{"compound": "MoHfCN", "space_group": "I-4m2", "method": "PBEsol", "volume [Å³ per atom]": 10.9}
{"compound": "CSi9", "space_group": "R3m", "method": "PET-OMat-S (machine-learned potential)", "volume [Å³ per atom]": 18.4}